delafossite LaCuO2, +2.4% biaxial (0001) strain at constant perpendicular cell length by PBEsol+U → energy relative to the unstrained cell 13.56 meV/atom, mean in-plane stress, positive in tension 5.113 GPa
PtAu5 (space group Cmmm), -3.6% biaxial (100) strain at constant perpendicular cell length by SevenNet-l3i5 (machine-learned potential) → energy relative to the unstrained cell 52.23 meV/atom, mean in-plane stress, positive in tension -14.72 GPa
chalcopyrite CuAlS2 (space group I-42d), +2% axial strain in the [001] direction by PBEsol+D3(BJ)+U → energy relative to the unstrained cell 1.238 meV/atom, uniaxial stress, positive in tension 1.181 GPa
Ga2Se2Te (space group I41md), uniaxial [001] strain of +1%, laterally clamped by AM05 → energy relative to the unstrained cell 0.228 meV/atom, uniaxial stress, positive in tension 0.379 GPa
Al2AsSb (space group P3m1), +0.5% biaxial strain in the (0001) plane by MACE-MPA-0 (machine-learned potential) → energy relative to the unstrained cell 0.481 meV/atom, mean in-plane stress, positive in tension 0.573 GPa
PtSSe (space group C2/m), +1.2% biaxial strain parallel to (100) by rev-vdW-DF2 → energy relative to the unstrained cell 3.455 meV/atom, mean in-plane stress, positive in tension 2.129 GPa
cassiterite (SnO2), -2% axial strain in the [001] direction by r2SCAN meta-GGA → energy relative to the unstrained cell 5.407 meV/atom, uniaxial stress, positive in tension -6.995 GPa
beta-cristobalite-type GeO2 (space group I-42d), +2.4% axial strain in the [001] direction by PET-MAD-S 1.6+D3(BJ) (machine-learned potential) → energy relative to the unstrained cell 0.950 meV/atom, uniaxial stress, positive in tension 0.843 GPa
Zr4GeSi (space group I422), -4.5% biaxial strain parallel to (100) by MACE-MPA-0 (machine-learned potential) → energy relative to the unstrained cell 59.34 meV/atom, mean in-plane stress, positive in tension -11.35 GPa
zincblende HgTe, +1.2% biaxial strain parallel to (001) by LAK → energy relative to the unstrained cell 1.112 meV/atom, mean in-plane stress, positive in tension 0.398 GPa
CaSnO3 (space group R-3), -2% biaxial strain parallel to (0001) by DFT-LDA → energy relative to the unstrained cell 10.22 meV/atom, mean in-plane stress, positive in tension -6.314 GPa
FrKI2 (space group R-3m), +1.5% biaxial strain parallel to (0001) by r2SCAN meta-GGA → energy relative to the unstrained cell 0.837 meV/atom, mean in-plane stress, positive in tension 0.169 GPa
SnSi3 (space group P3m1), +1.5% biaxial strain parallel to (0001) by PET-OMAD-S (machine-learned potential) → energy relative to the unstrained cell 4.759 meV/atom, mean in-plane stress, positive in tension 2.155 GPa
Ti2Pt2GeSi (space group R3m), -2.25% uniaxial strain along [0001], other dimensions held by SevenNet-0 (machine-learned potential) → energy relative to the unstrained cell 5.161 meV/atom, uniaxial stress, positive in tension -4.294 GPa
Ga5PAs4 (space group I-4m2), +1.6% biaxial (001) strain at constant perpendicular cell length by GFN1-xTB (tight binding) → energy relative to the unstrained cell 4.654 meV/atom, mean in-plane stress, positive in tension 1.934 GPa
Fr2CuAgO4 (space group Amm2), +3% axial strain in the [100] direction by r2SCAN meta-GGA → energy relative to the unstrained cell 8.478 meV/atom, uniaxial stress, positive in tension 3.705 GPa